## gaseous MoOCl(NEtMe)⁻, doublet, anion of: chloro(ethylmethylamido)oxomolybdenum
ωB97X-D3(BJ) results
zero-point vibrational energy: 3.093 eV

## Mn at the fcc Cu Σ17(410)[001] symmetric tilt grain boundary, solute on the Cu site 1.9 Å away from the interface plane, boundary area of 0.79 nm² per solute atom
r²SCAN results
remark: this method missed its lab check
segregation energy ΔE_seg from a bulk Cu substitutional site (negative if bound): -0.02 eV

## amorphous InGaZnO4 (cooled at 270 K/ps), O atom (bonded to 1 In, 1 Ga and 1 Zn; 2.86 Å from the defect) at an O vacancy (charge 0; the missing O was bonded to 2 In, 1 Ga and 1 Zn; nearest metals Ga at 1.6 Å, In at 1.9 Å, Zn at 2.0 Å, In at 2.3 Å and In at 3.6 Å)
r²SCAN results
remark: not checked against measurements; a learned potential made the glass; with the core hole its sign may differ
O 1s binding energy shift without final-state effects, relative to the O average in the defect-free film: -0.41 eV
initial-state O 1s core-level binding energy shift relative to the same atom in the defect-free structure: -0.13 eV

## h-BN, N monovacancy, at the measured lattice, charge 0, spin 1/2, about Cs symmetry, nucleus: B with 2 N at 1.44 Å, with the most spin
r²SCAN on HSE06 geometries results
e²qQ/h for ¹¹B: 3.25 MHz
net spin within the atom's Voronoi cell: 0.380 electrons

## clean Ir(111), S atom (bonded to H and C, and to Ir of the surface) of intact adsorbed EtSH, surface coverage 0.98 nm⁻²
PBEsol ΔSCF on r²SCAN+rVV10 geometries results
remark: not checked against measurements
core-level S 2p3/2 binding-energy shift (relative to S bonded to H and C in gaseous EtSH, after adding the adsorbate-free surface's work function): -0.05 eV

## Si in Fd-3m, cubic, ordered alloy with C substituting for 1 of 32 Si atoms, Si31C (I-43m), uncharged cell, pure shear stress on (111) along [11-2], other stresses zero
r²SCAN results
energy increase ΔE relative to the unsheared crystal at 1.4% shear strain: 0.7 meV atom⁻¹
energy increase ΔE relative to the unsheared crystal at 3.5% shear strain: 4.6 meV atom⁻¹
energy increase ΔE relative to the unsheared crystal at 7% shear strain: 17.7 meV atom⁻¹
energy increase ΔE relative to the unsheared crystal at 10.5% shear strain: 38.2 meV atom⁻¹
energy increase ΔE relative to the unsheared crystal at 14% shear strain: 64.7 meV atom⁻¹
energy increase ΔE relative to the unsheared crystal at 17.5% shear strain: 95.9 meV atom⁻¹

## amorphous In-Ga-O with In:Ga = 3:1, O atom (bonded to 1 In and 2 Ga; 3.15 Å from the defect) at an O vacancy (charge 0; the missing O was bonded to 4 In; nearest metals In at 1.8 Å, In at 2.2 Å, In at 2.3 Å, In at 2.4 Å and Ga at 3.6 Å)
LAK on r²SCAN geometries results
remark: such values missed their lab check; a learned potential made the glass
electric quadrupole coupling constant C_Q of the O-17 nucleus: 5.49 MHz

## α-cristobalite SiO2 (101) with silanol number αOH = 4.9 nm⁻² (single silanols), Cl atom (in BCl3HHfO2; bonded to Hf; one of 3 alike) of the adsorbed product of the step B-O-H* + HfCl4 → B-O-HfCl3* + HCl (earlier: BCl3 binds at O-H and loses Cl as HCl, then H2O replaces the grafted group's Cl with OH, releasing HCl (twice)), surface coverage 0.61 nm⁻²
HSE06 ΔSCF on r²SCAN+rVV10 geometries results
remark: not checked against measurements; the product may have lower forms
Cl 2p3/2 binding energy shift relative to Cl bonded to Hf in gas-phase HfCl4: -1.69 eV

## amorphous Ga-Zn-O with Ga:Zn = 1:2, Ga atom (bonded to 5 O; 3.50 Å from the defect) at interstitial H (charge -1; as H on metal; nearest metals Ga at 1.6 Å, Zn at 1.8 Å, Zn at 2.8 Å, Ga at 2.9 Å and Ga at 2.9 Å)
LAK on r²SCAN geometries results
remark: such values missed their lab check; a learned potential made the glass; usually not the lowest form at this charge; the sign means little, as η is near 1
⁷¹Ga quadrupolar coupling constant C_Q: -20.6 MHz

## proton dissociation step [VO(OH)(H2O)4]^2+ <=> [VO2(H2O)4]^+ + H^+ in water
ωB97M-V/SMD//B3LYP-D4 with 12 explicit outer waters plus a DLPNO-CCSD(T) correction found without them results
remark: the same calculation in ωB97M-V/SMD missed its lab check; the method's mean absolute error on like measurements is 1.9 log units
pK_a at 25 °C: -7.0

## 3C-SiC in F-43m, Ca on C's site
r²SCAN results
remark: the spin is unsure
no. of unpaired electrons for defect charge +4: 0.0
no. of unpaired electrons for defect charge +3: 1
no. of unpaired electrons for defect charge +2: 0.0
no. of unpaired electrons for defect charge +1: 1
no. of unpaired electrons for defect charge 0: 2
local magnetic moment on the Ca atom in charge state +3, within its PAW sphere: 0.05 Bohr magnetons

## pristine C54 TiSi2(001), O atom (bonded to C; O-C 1.15 Å; one of 3 alike) of intact adsorbed W(CO)6, surface coverage 0.64 nm⁻²
RPBE ΔSCF on r²SCAN+rVV10 geometries results
remark: its lab check passed, but had no case like this; the thin slab distorts; the surface is metastable, as it has a lower form; at best metastable, as a reacted form is lower; a charge-transfer final state, so the main line may lie higher
BE(O 1s) relative to the Fermi edge with single-line experimental calibration: 532.40 eV

## amorphous HfO2 film surface with an areal OH density of 6.7/nm², (cyclopentadienyl)tris(dimethylamido)hafnium adsorbed on a full inhibitor layer of iodoethane (bound by EtI → C2H5* + I*; 1.7 per nm²), less one molecule per cell,, A = 1.19 nm² per cell
transition-state theory on ωB97M-V//r²SCAN+rVV10 results
remark: not checked against measurements; one patch of a glass that a learned potential made; with estimated vibrations
Arrhenius Ea for molecular desorption at 250 °C: 1.41 eV
log10 of the molecular desorption rate constant in s⁻¹ at 150 °C: 2.3
log10 of the molecular desorption rate constant in s⁻¹ at 250 °C: 5.5
log10 of the molecular desorption rate constant in s⁻¹ at 350 °C: 7.7

## Ta replacing Ga at the 180° (21-30) DW in wurtzite-phase GaN, IDB* structure, kink-kink separation 2.5 cells, kink-mediated wall motion using the existing kinks, defect charge state q = +2, areal density 1/(87 Å²) on the wall
PBEsol on r²SCAN+rVV10 geometries results
remark: not checked against measurements
pristine-wall migration barrier for the same area of wall: 1.095 eV

## InP in F-43m, cubic, tensile loading in the [111] direction, uniaxial stress state
RPBE results
true axial stress σt under 1% tensile strain: 0.95 GPa
true axial stress σt under 2.5% tensile strain: 2.35 GPa
true axial stress σt under 5% tensile strain: 4.54 GPa
true axial stress σt under 7.5% tensile strain: 6.46 GPa
true axial stress σt under 10% tensile strain: 7.99 GPa
true axial stress σt under 12.5% tensile strain: 9.00 GPa

## aqueous half-reaction [Cu(OH)3(H2O)] + e⁻ ⇌ [Cu(OH)3(H2O)]⁻
LC-ωPBE-D3(BJ)/SMD//B3LYP-D4 with no outer waters and a literature proton hydration energy results
remark: the same calculation in ωB97M-V/SMD missed its lab check; the method's mean absolute error on like measurements is 0.44 V
standard potential E° vs. SHE: 1.30 V

## hexagonal La2O3, vacancy–vacancy complex (V(O)–V(O)), charge -2, spin 1, on the O site with 6 La at a mean 2.73 Å and the O site with 4 La at a mean 2.39 Å, about Cs symmetry, nucleus: La with 6 O at 2.41 to 3.05 Å, with the most spin
HSE results
remark: hardly checked against measurements for such a metal; the orbital term is left out, and may be large; the isotropic part lacks core polarization
¹³⁹La A-tensor principal component (smallest in magnitude): 153 MHz
intermediate-magnitude principal value of the ¹³⁹La hyperfine tensor: 162 MHz
largest-magnitude principal value of the HFC tensor A(¹³⁹La): 180 MHz

## adsorbate-free β-Ga2O3(010), surface Ga atom (bonded to 3 O, and to N of the adsorbate; 0.1 Å below the adsorbate-free surface's top heavy atom) beside the adsorbed product of the step SiMe3(NMe2) → SiMe3* + NMe2*, surface coverage 0.73 nm⁻²
r²SCAN+rVV10 results
remark: the surface is metastable, as it has a lower form; the product may have lower forms
distance from Ga to its nearest bonded O neighbour: 1.78 Å
max. Ga-O bond distance: 1.88 Å
Ga–N(ads) bond length: 2.03 Å

## clean Mo(110), C atom (bonded to 3 H and C) of intact adsorbed EtCOOH, surface coverage 0.89 nm⁻²
r²SCAN ΔSCF on r²SCAN+rVV10 geometries results
remark: its lab check passed, but had no case like this
BE(C 1s) relative to the Fermi edge with single-line experimental calibration: 284.75 eV

## neutral Ge atom interacting with a neutral Kr atom in vacuum, lowest-energy electronic solution found, vs. two non-interacting atoms
scalar-relativistic MP2 results
remark: not checked against measurements
interaction energy at a separation of 2.4 Å: 0.573 eV
interaction energy at a separation of 2.6 Å: 0.195 eV
interaction energy at a separation of 2.8 Å: 0.025 eV

## the reaction CH3C* → CH3* + C* on Si-terminated TiSi(210) (axes b < c < a)
harmonic transition-state theory on r²SCAN+rVV10//rev-vdW-DF2 results
remark: the same calculation in rev-vdW-DF2 missed its lab check on barriers; the surface itself rearranges
log10(k_rev/s⁻¹) at 300 °C, per site at unit coverages: 3.2

## transition state of the gas-phase ligand metathesis of ZrF4 with Si2H6 yielding ZrHF3 and SiH3SiH2F, reaction path with spin multiplicity 1
ωB97X-D3(BJ) results
modulus of the imaginary frequency ω‡: 220 cm^-1
d(Zr–Si) of the additional bond between the reactants: 3.04 Å
Mayer bond order for the additional inter-reactant Zr-Si bond: 0.19
Σq_Hirshfeld (atoms of reactant 1): -0.09 e

## fluorinated anatase TiO2(101), with 10.3 F per nm², reaction Ti(acac)2* + 2 F* → Ti vacancy + TiF2(acac)2(g) at a top Ti atom (originally bonded to 4 O and 2 F), 1.16 nm² cell
HSE06-D3(BJ)//r²SCAN+rVV10 results
remark: not checked against measurements; crowded by its periodic images
energy cost of releasing the etch product from the surface into the gas phase: 3.50 eV

## neutral Ga atom interacting with a neutral Tc atom in vacuum, lowest-energy electronic solution found, vs. two non-interacting atoms
scalar-relativistic ωB97M-V results
remark: not checked against measurements
interaction energy at a separation of 1.3 Å: 37.63 eV
interaction energy at a separation of 1.4 Å: 24.00 eV
interaction energy at a separation of 1.5 Å: 14.96 eV
interaction energy at a separation of 1.6 Å: 8.748 eV
interaction energy at a separation of 1.8 Å: 2.387 eV
interaction energy at a separation of 2 Å: -0.332 eV

## hydroxylated m-ZrO2(-111) with 4.5 bridging OH/nm², tetrakis(dimethylamido)zirconium adsorbed on a full inhibitor layer of (dimethylamino)trimethylsilane (bound by SiMe3(NMe2) + H* → SiC3H9* + C2H7N; 3.0 per nm²), 10 Pa gas pressure, 1.33 nm² cell
transition-state theory on rev-vdW-DF2//r²SCAN+rVV10 results
remark: not checked against measurements; with estimated vibrations
log10 θ_mol,eq (fractional, non-reactive) at 250 °C: -9.8

## tetragonal (P42/nmc) ZrO2 with Lu on 12.5% of the cation sites and Ta on 12.5% of the cation sites, stress-free, one quasi-random Zr24Lu4Ta4O64 cell
GGA-PBEsol results
remark: not checked against measurements
average high-frequency dielectric constant ε∞: 5.50

## an isolated pair of neutral As and Ta atoms, lowest electronic state found, classical scattering by the repulsive part of the potential, by centre-of-mass energy
scalar-relativistic MP2 results
remark: not checked against measurements
transport cross section at 100 eV: 4.66 Å²

## gas-phase dissociative ionization e⁻ + GaH2Et → GaH2 + C2H5⁺ + 2 e⁻
B2GP-PLYP-D3(BJ)//ωB97X-D3(BJ) results
remark: not checked against measurements
Eth (thermochemical, 0 K): 11.08 eV

## HfS2 monolayer on a polar CuInP2S6 monolayer, HfS2 on the polar layer's Cu-bearing face, √3×√3 on 1×1 cells twisted by 30°, polar layer strained to fit with its dipole pointing at the interface
r²SCAN+rVV10 results
remark: not checked against measurements
conduction band offset of HfS2 relative to the polar layer: -0.784 eV
lowest conduction-band energy of HfS2 referred to the vacuum on the polar-layer side of the heterostructure: -5.681 eV

## tetragonal SrTiO3, Al replacing Ti, charge -1, atom: Ti with 6 O at 1.90 to 2.05 Å, 3.8 Å from the defect
HSE06 ΔSCF on r²SCAN geometries results
remark: such values missed their lab check, which had only other elements
Ti 2p core-level binding energy shift from the defect-free crystal: -0.08 eV

## CoSi2 in Fm-3m, slip by 1/2[1-10] on (111), between atomic planes 1.49 Å apart, under 2% compressive biaxial strain in the plane
LDA on r²SCAN geometries results
remark: not checked against measurements
unstable stacking energy, atoms relaxed only perpendicular to the fault plane: 2309 mJ/m²

## amorphous Ga-Zn oxide (Ga:Zn = 2:1), O atom (neighbours Ga at 1.84 Å (which has 4 O), Ga at 1.86 Å (4 O), Zn at 1.91 Å (4 O)), defect-free, quenched sample 1
LAK ΔSCF on r²SCAN geometries results
remark: not checked against measurements; a learned potential made the glass
O 1s core-level shift (CLS) from the mean O binding energy in the pristine film: 0.31 eV